WRh2Ni (#139) by TASK => density of states within about 0.4 eV of the Fermi level 0.848 states/eV per atom
Sc4FeCo (#97) by r²SCAN => density of states within about 0.4 eV of the Fermi level 1.047 states/eV per atom
VMoSe2Te2 (P3m1) by MVS => density of states within about 0.4 eV of the Fermi level 0.300 states/eV per atom, spin polarisation near the Fermi level -1.26 %, largest spin moment on one atom 1.181 μB
LaYIr2Zn (#47), 1 + 1 superlattice by vdW-DF-cx => density of states within about 0.4 eV of the Fermi level 0.596 states/eV per atom
Nb2Ru4TiAl (#123), 2 + 2 superlattice by GGA-PBEsol (remark: doubtful: the average over energy may be far from the value at the Fermi level itself, and can even change the other way) => density of states within about 0.4 eV of the Fermi level 0.626 states/eV per atom
Hf3Zr3Ru4Ir2 (#51), 2 + 2 superlattice by GGA-PBEsol => density of states within about 0.4 eV of the Fermi level 0.568 states/eV per atom, shear modulus (Hill average) 74.16 GPa, Young's modulus (Hill average) 198.8 GPa, Poisson's ratio (Hill average) 0.340, longitudinal speed of sound in a polycrystal 4.835 km/s, transverse speed of sound in a polycrystal 2.380 km/s
SmScAs2 (#166) by TASK => density of states within about 0.4 eV of the Fermi level 1.010 states/eV per atom, spin polarisation near the Fermi level 80.40 %, largest spin moment on one atom 5.210 μB
Ag4Au2InSn (#156), 2 + 2 superlattice by GGA-PBEsol => density of states within about 0.4 eV of the Fermi level 0.310 states/eV per atom
YPtNiIn (P63mc) by r²SCAN => density of states within about 0.4 eV of the Fermi level 0.580 states/eV per atom
Ca2AgO3 (C2/m) by OFR2 => density of states within about 0.4 eV of the Fermi level 0.200 states/eV per atom
Hf3Si (Pm-3n) by GGA-PBEsol => density of states within about 0.4 eV of the Fermi level 1.072 states/eV per atom
MoWPt4Pd4 (#11), 2 + 2 superlattice by GGA-PBEsol => density of states within about 0.4 eV of the Fermi level 0.778 states/eV per atom